Task: estimate the r²SCAN result for orthorhombic RuAsP in P2₁2₁2₁.
Answer: mean atomic volume 15.7 Å3/atom